Compound  Space group  System  Method  Remark  Result
Al2Ga5Sb7  I-4m2  As_Sb center (site 4 of 4), on 1 of 14 sublattice sites  hybrid DFT (HSE06)  -  calculated largest Eg near the Fermi energy 1.044 eV; calculated E_LUMO − E_HOMO 1.044 eV
HgCu2SiSeSTe2  Cm  -  DFT (PBEsol)  -  calculated electronic band gap 0.0 eV
InAuSc  P-6m2  (11-20) facet, 11.6 Å thick film  DFT (r2SCAN)  -  DOS near EF (about ±0.2 eV) 0.836 states/eV per atom
NpOS  P4/nmm  (1 0 0) facet, 3.7 Å thick film  DFT (PBEsol)  -  ⟨dNN⟩ 2.370 Å; extent of the slab's atomic coordinates along the surface normal 2.752 Å; minimum interatomic distance 2.217 Å
Sr2Li3AgAl2Se8  P2  -  SevenNet-0 (machine-learned potential)  doubtful  polycrystalline shear modulus in the Voigt-Reuss-Hill approximation 10.73 GPa; Young's modulus (Voigt–Reuss–Hill average) 28.61 GPa; maximum zone-centre phonon frequency ω_max of the modelled cell 337.2 cm-1; formation energy referenced to the I222 phases of SrAg2AlSe4 and SrLi2AlSe4 -2.891 meV/atom; ν (Hill average) 0.334; aggregate compressional wave velocity VP 3.249 km/s
InZnHf2  -  (110)-oriented film, ~8 Å thick, outermost In replaced by Ga  v2-sregTM  -  E_vac − EF 3.9 eV
NbTa5As3P3  P3m1  S_P center (site 1 of 3), on 1 of 9 sublattice sites  TM  -  DOS near EF (about ±0.4 eV) 0.192 states/eV per atom
lithium tetraiodogallate (LiGaI4)  I-4  V_Li× center, simulation box of 48 atoms  DFT (PBEsol)  -  net spin magnetic moment per cell 0.976 μ_B; largest single-site spin moment (m_max) 0.091 μ_B
KMnCl3  P4/mbm  (100) surface, 10.3 Å film  PBEsol+DMFT  not the ground state  max. long-lived d moment (PM state) 4.872 μ_B; largest unscreened (instantaneous) d-shell local moment 4.885 μ_B
Ni6Pd  R-3m  (11-20) facet, 5.0 Å thick film  DFT (PBEsol)  -  E_vac − EF 4.6 eV
Ni5Ge  Cmme  (1 1 0) facet, 6.0 Å thick film  DFT (PBEsol)  -  E_vac − EF 5.1 eV
PtLa2Ge3  Pmm2  Lu_La center (next to 10 Ge and 2 Pt), on 1 of 8 sublattice sites  DFT (r2SCAN)  -  energy of substitution 0.9 eV
Cu2AgNi  R3m  (11-20) facet, 6.6 Å thick film  DFT (PBEsol)  -  DOS near EF (about ±0.2 eV) 0.681 states/eV per atom; DOS spin polarization near EF -32.37 %; largest single-site spin moment (m_max) 0.478 μ_B
Sc6S5  C2/m  (1 1 0) facet, 10.3 Å thick film  DFT (r2SCAN)  -  surface energy σ 1.2 J m⁻²
RuNbO4  P-421m  (001) surface, 11.5 Å film  DFT (PBEsol)  -  E_vac − EF 4.1 eV
ordered GaP0.125As0.875  Cmm2  V_Ga× center (site 3 of 4), 32-atom cell, μi = μi(pure element)  DFT (PBEsol)  -  E_form 3.5 eV